When FeMg$_{2}$BiO$_{6}$ (R3) is calculated with r²SCAN+U, the high-frequency edge of the phonon DOS is 657 1/cm, the zone-center wavenumber ν$_{LO}$ of the highest longitudinal mode is 635 1/cm, the mean phonon frequency is 362 1/cm, the first-moment Debye temperature is 694 K, the largest phonon band gap is 31 1/cm and the zero-point energy is 67.3 meV atom⁻¹.
When TiSe (Pnma) is calculated with r2SCAN, the mean on-site force constant Φ$_{ii}$ of Ti is 141 N/m and the mean on-site force constant Φ$_{ii}$ of Se is 153 N/m.
We ran r2SCAN on GaRhTiMg (F$\bar{4}$3m) and found that its high-frequency edge of the phonon DOS is 370 1/cm, its zone-center wavenumber ν$_{LO}$ of the highest longitudinal mode is 342 1/cm, its mean phonon frequency is 207 1/cm, its first-moment Debye temperature is 397 K, its largest phonon band gap is 42 1/cm and its zero-point energy is 38.4 meV atom⁻¹.
We ran HSE06 + SOC on AlInZnTe$_{3}$Se (P1) and found that its Seebeck coefficient at zero doping and T = 900 K is -171 μV K⁻¹.
We ran r²SCAN+U on Mn$_{2}$CoSiO$_{4}$ (Cm) (at 300 K) and found that its lattice thermal conductivity along the a axis is 3.6 W/mK, its b-axis lattice thermal conductivity is 3.7 W/mK and its phonon thermal conductivity parallel to c is 2.9 W/mK.
We ran r2SCAN on CuAl5Se8 (P-42m) (at 300 K) and found that its frequency at 50% cumulative lattice thermal conductivity is 36 1/cm and its frequency at 90% cumulative lattice thermal conductivity is 99 1/cm.
When SrRuO3 (P21/m) is calculated with r2SCAN, the centroid of the Sr-projected phonon DOS is 147 1/cm, the centroid of the Ru-projected phonon DOS is 252 1/cm and the centroid of the O-projected phonon DOS is 426 1/cm.
We ran HSE06 + SOC on electrons in GaLiAs$_{2}$O$_{7}$ (C2) and found that its peak τ-scaled power factor σS²/τ at room temperature is 2.6 ×10¹⁰ W/(m K² s), its peak τ-scaled power factor σS²/τ at 600 K is 7.2 ×10¹⁰ W/(m K² s) and its peak τ-scaled power factor σS²/τ at 900 K is 13 ×10¹⁰ W/(m K² s).